gas-phase dissociative ionization e⁻ + PhPO3H2 → Ph + PO(OH)2⁺ + 2 e⁻, parent molecule: phenylphosphonic acid | ωB97M-V//ωB97X-D3(BJ) (remark: not checked against measurements) | thermodynamic threshold energy at 0 K: 12.41 eV
gas-phase dissociative electron attachment e⁻ + Ti(NH2)(NMe2)2 → Ti(NMe2)2⁻ + NH2 | B2GP-PLYP-D3(BJ)//ωB97X-D3(BJ) (remark: not checked against measurements; spin-contaminated) | thermodynamic threshold energy at 0 K: 3.96 eV
gas-phase electron-impact dissociative ionization AsBr3 + e⁻ → Br⁺ + AsBr2 + 2e⁻ | ωB97M-V//ωB97X-D3(BJ) (remark: not checked against measurements) | thermodynamic threshold energy at 0 K: 14.15 eV
the gas-phase ion-pair formation e⁻ + MoH(CO) → Mo(CO)⁺ + H⁻ + e⁻ | r2SCAN-D4//ωB97X-D3(BJ) (remark: not checked against measurements) | thermodynamic threshold energy at 0 K: 8.66 eV
loss of F⁻ from SnF2Br on gas-phase electron attachment to leave neutral SnFBr | ωB97M-V//ωB97X-D3(BJ) (remark: not checked against measurements) | thermodynamic threshold energy at 0 K: -0.51 eV
dissociative (e,2e) ionization of gas-phase Mo(C2H4)(CO)2 to C2H4⁺ and neutral Mo(CO)2 | ωB97M-V//ωB97X-D3(BJ) (remark: not checked against measurements; a ground state's spin is unsure) | thermodynamic threshold energy at 0 K: 12.10 eV
the gas-phase dissociative electron attachment e⁻ + SiF2Br → SiFBr⁻ + F | ωB97M-V//ωB97X-D3(BJ) (remark: not checked against measurements) | thermodynamic threshold energy at 0 K: 3.59 eV
dissociative (e,2e) ionization of gas-phase PtBr2(CO) to CO⁺ and neutral PtBr2 | PBE0-D3(BJ)//ωB97X-D3(BJ) (remark: not checked against measurements) | thermodynamic threshold energy at 0 K: 15.75 eV
the gas-phase dissociative electron attachment e⁻ + WCl5(SMe) → WCl4(SMe) + Cl⁻ | PBE0-D3(BJ)//ωB97X-D3(BJ) (remark: not checked against measurements) | thermodynamic threshold energy at 0 K: -1.62 eV
the gas-phase dissociative ionization e⁻ + CH2FBr → CHFBr + H⁺ + 2 e⁻ | CCSD(T)//ωB97X-D3(BJ) | thermodynamic threshold energy at 0 K: 17.83 eV
gas-phase dissociative electron attachment e⁻ + SnMe3(dmp) → SnMe3 + dmp⁻, dmp: 3-dimethylaminopropyl | r2SCAN-D4//ωB97X-D3(BJ) (remark: not checked against measurements) | thermodynamic threshold energy at 0 K: 2.73 eV
gas-phase dissociative electron attachment e⁻ + SiMe(NH2)3 → SiMe(NH2)2 + NH2⁻ | r2SCAN-D4//ωB97X-D3(BJ) (remark: not checked against measurements) | thermodynamic threshold energy at 0 K: 3.93 eV
gas-phase dissociative ionization e⁻ + Pt(MeCp)Me3 → Pt(MeCp)Me2⁺ + CH3 + 2 e⁻ | B2GP-PLYP-D3(BJ)//ωB97X-D3(BJ) (remark: not checked against measurements) | thermodynamic threshold energy at 0 K: 8.84 eV
gas-phase electron-impact dissociative ionization TeHI + e⁻ → H⁺ + TeI + 2e⁻ | PBE0-D3(BJ)//ωB97X-D3(BJ) (remark: not checked against measurements) | thermodynamic threshold energy at 0 K: 16.07 eV
gas-phase dissociative electron attachment e⁻ + Ru(Me-amd)(CO) → Ru(CO)⁻ + Me-amd, Me-amd: N,N'-dimethylacetamidinato | ωB97M-V//ωB97X-D3(BJ) (remark: not checked against measurements) | thermodynamic threshold energy at 0 K: 2.51 eV
the gas-phase dissociative ionization e⁻ + n-C6H14 → CH3CHCH2CH2CH2CH3⁺ + H + 2 e⁻, parent molecule: hexane | ωB97M-V//ωB97X-D3(BJ) | thermodynamic threshold energy at 0 K: 11.06 eV
gas-phase dissociative ionization e⁻ + Hf(NMe2)2(OH) → Hf(NMe2)(OH)⁺ + NMe2 + 2 e⁻ | r2SCAN-D4//ωB97X-D3(BJ) (remark: not checked against measurements) | thermodynamic threshold energy at 0 K: 9.66 eV
gas-phase reaction e + SiF3(O2CH) → SiF3 + O2CH⁺ + 2e with rearrangement of the cation | r2SCAN-D4//ωB97X-D3(BJ) (remark: not checked against measurements) | thermodynamic threshold energy at 0 K: 12.79 eV
the gas-phase dissociative ionization e⁻ + Si(vinyl)F3 → SiF3 + C2H3⁺ + 2 e⁻ | PBE0-D3(BJ)//ωB97X-D3(BJ) (remark: not checked against measurements) | thermodynamic threshold energy at 0 K: 13.16 eV
gas-phase ion-pair dissociation e⁻ + SiHBrI2 → SiBrI2⁺ + H⁻ + e⁻ | r2SCAN-D4//ωB97X-D3(BJ) (remark: not checked against measurements) | thermodynamic threshold energy at 0 K: 10.12 eV
gas-phase dissociative ionization e⁻ + tmeda → (CH3)2NCH2CH2N(CH2)CH3⁺ + H + 2 e⁻, parent molecule: tetramethylethylenediamine | CCSD(T)//ωB97X-D3(BJ) | thermodynamic threshold energy at 0 K: 8.98 eV
the gas-phase dissociative ionization e⁻ + Mo(NtBu)2(NMe2)2 → Mo(NtBu)2(NMe2)⁺ + NMe2 + 2 e⁻ | ωB97M-V//ωB97X-D3(BJ) (remark: not checked against measurements) | thermodynamic threshold energy at 0 K: 9.56 eV
gas-phase dissociative ionization e⁻ + SbMe2(SMe) → SbMe(SMe)⁺ + CH3 + 2 e⁻ | ωB97M-V//ωB97X-D3(BJ) (remark: not checked against measurements) | thermodynamic threshold energy at 0 K: 9.44 eV
gas-phase ion-pair dissociation e⁻ + ClO3 → ClO2⁺ + O⁻ + e⁻ | PBE0-D3(BJ)//ωB97X-D3(BJ) (remark: not checked against measurements) | thermodynamic threshold energy at 0 K: 10.95 eV
the gas-phase dissociative ionization e⁻ + PH2(vinyl) → PH2⁺ + C2H3 + 2 e⁻ | CCSD(T)//ωB97X-D3(BJ) (remark: not checked against measurements) | thermodynamic threshold energy at 0 K: 13.20 eV
loss of O⁻ from VO(NH2)3 on gas-phase electron attachment to leave neutral V(NH2)3 | CCSD(T)//ωB97X-D3(BJ) (remark: not checked against measurements; some of this molecule's thresholds have a large triples correction) | thermodynamic threshold energy at 0 K: 5.33 eV
the gas-phase dissociative ionization e⁻ + OsBr4 → OsBr3 + Br⁺ + 2 e⁻ | PBE0-D3(BJ)//ωB97X-D3(BJ) (remark: not checked against measurements; a ground state's spin is unsure) | thermodynamic threshold energy at 0 K: 14.38 eV
gas-phase dissociative ionization e⁻ + Me2CO → CH3CO⁺ + CH3 + 2 e⁻, parent molecule: acetone | ωB97M-V//ωB97X-D3(BJ) | thermodynamic threshold energy at 0 K: 10.50 eV
dissociative electron attachment to gas-phase SiH3(CF3) producing SiH3⁻ and CF3 | ωB97M-V//ωB97X-D3(BJ) (remark: not checked against measurements) | thermodynamic threshold energy at 0 K: 2.27 eV
gas-phase dissociative ionization e⁻ + Ta(NtBu)(NEt2)2 → Ta(NEt2)2⁺ (rearranged) + NtBu + 2 e⁻ | PBE0-D3(BJ)//ωB97X-D3(BJ) (remark: not checked against measurements; a ground state's spin is unsure) | thermodynamic threshold energy at 0 K: 11.25 eV
the gas-phase ion-pair formation e⁻ + MoOBr4 → MoOBr3⁺ + Br⁻ + e⁻ | B2GP-PLYP-D3(BJ)//ωB97X-D3(BJ) (remark: not checked against measurements) | thermodynamic threshold energy at 0 K: 6.40 eV
gas-phase ion-pair formation e⁻ + SiH3(hmds) → SiH2(hmds)⁺ + H⁻ + e⁻, hmds: bis(trimethylsilyl)amido | ωB97M-V//ωB97X-D3(BJ) (remark: not checked against measurements) | thermodynamic threshold energy at 0 K: 9.03 eV